Calculated properties

InGaBP3 in Cm
functional: MS1
remark: doubtful: it includes the strain energy of another functional's geometry
formation energy: -0.20 eV/atom

CCrN$_{2}$Ti$_{2}$ in No. 71
functional: optB88-vdW
remark: doubtful: it includes the strain energy of another functional's geometry
formation energy: -1.39 eV/atom